According to LC-ωPBE-D3(BJ)/SMD//B3LYP-D4, Si–Br bond cleavage by F⁻ in Si(SiH₃)₃–Br (a cluster model of halogen-etched silicon) in aqueous solution (1 M etchant, 4 more waters treated explicitly, associative channel) (remark: this method missed its lab check; the change with temperature is unreliable; rough, as its top isn't a saddle) has a log10 of the Eyring rate per bond in s⁻¹ (80 °C, 1 mol/L of etchant) of 7.6.
At the LC-ωPBE-D3(BJ)/SMD//B3LYP-D4 level, Si–N bond cleavage in the silicon nitride cluster model Si(OH)₂F-NHSiH₃ by HF with H₃PO₄ in aqueous solution (reactants plus 3 explicit H2O, preformed etchant complex conc. 1 M, associative mechanism) (remark: this method missed its lab check; the change with temperature is unreliable; ωB97M-V's Si-N barriers are far below those from measured etch rates) shows a log10 of the Eyring rate per bond in s⁻¹ (80 °C, 1 mol/L of preassociated etchant) of 4.0 and a log10 of the Eyring rate per bond in s⁻¹ (160 °C, 1 mol/L of preassociated etchant) of 3.5.
At the LC-ωPBE-D3(BJ)/SMD//B3LYP-D4 level, Si–N bond cleavage by aqueous OH⁻ in the silicon nitride cluster model Si(NH₂)₃-NH₂ (1 M etchant, 4 more waters treated explicitly, associative channel) (remark: this method missed its lab check; the change with temperature is unreliable; ωB97M-V's Si-N barriers are far below those from measured etch rates) shows a log10 of the Eyring rate per bond in s⁻¹ (80 °C, 1 mol/L of etchant) of 1.7.
According to LC-ωPBE-D3(BJ)/SMD//B3LYP-D4, Si–Ge bond cleavage in Si(SiH₃)₂(OH)-GeH₃ (a cluster model of SiGe) by OH⁻ in aqueous solution (1 M etchant, 3 more waters treated explicitly, associative channel) (remark: this method missed its lab check; the change with temperature is unreliable; ωB97M-V's barriers for Ge and SiGe are far above those from measured etch rates) has a log10 of the Eyring rate per bond in s⁻¹ (80 °C, 1 mol/L of etchant) of 5.3.